Simulation summary

Crystal, Symmetry, System, Method, Result
Ir4Cu3Pd, C222, -, hybrid DFT (HSE06), volume 13.3 Å³/atom
ZrPd2In, -, "film, in (110) orientation,, about 7 Å thick, with aluminum in place of the outermost indium", hybrid DFT (HSE06), calculated band gap 0.00 eV